Simulation summary

| Formula | Space group | Case | Theory | Result |
|---|---|---|---|---|
| WMoS2Te2 | P-6m2 | - | r2SCAN+rVV10 | min. optical phonon freq. at Γ (imag. as negative) 24.31 cm⁻¹ |
| CuTa<sub>2</sub> | P4/mmm | - | PET-OMat-S (machine-learned potential) | elastic modulus C<sub>44</sub> 39.61 GPa; VRH Poisson's ratio 0.395; longitudinal wave speed c<sub>L</sub> in a polycrystal 4.053 km/s; transverse sound velocity v<sub>t</sub> of the polycrystalline aggregate 1.689 km/s; Debye temperature from elastic constants 216.8 K |
| Al<sub>4</sub>P<sub>2</sub>AsSb | Pmm2 | under uniaxial strain of +1.5% in the [100] direction | GW (G0W0@PBE) | theoretical lowest direct band-gap energy E<sub>dir</sub> 1.467 eV |
| half-Heusler TiCoSb | F-43m | - | B3LYP | theoretical E<sub>gap</sub> 2.0 eV |